- Al at the Ir(111)/TiN(001) coincidence interface, most open Ir site substituted (one solute per 1.02 nm²), 16:11 commensurate cells, misorientation 4.3°, TiN strains 3.6% and 0.3%: r²SCAN (remark: not checked against measurements; an idealized interface, with no sites tried inside the TiN) E_seg vs. substitutional solute in bulk Ir (E_seg < 0: segregation favored) -0.11 eV
- Zn at the Σ5 (310)[001] symmetric tilt grain boundary in fcc Ir, one solute atom per 0.94 nm²: r²SCAN (remark: this method missed its lab check) energy change on moving the solute from a substitutional site in bulk Ir to the most stable segregation site -0.31 eV